According to PBEsol, AgSe₈W₆ [R-3] has a B0 of 75 GPa.
At the r2SCAN+D3(BJ) level, C₁₄H₁₆Cl₂N₂O₆ [P-1] (0.5 GPa) shows a calculated energy band gap of 1.62 eV.